| formula | symmetry | functional | result |
|---|---|---|---|
| Y2MnPt9 | P4/mmm | r2SCAN with spin–orbit coupling | MAE density -0.77 MJ/m³; magnetic anisotropy energy (MAE) -0.95 meV per magnetic atom |
| SrMnAsF | P4/nmm | r²SCAN | Néel temperature TN 228 K; mean-field transition temperature TMF 1040 K; spin-wave bandwidth 122 meV; largest spin-wave velocity 31 km/s |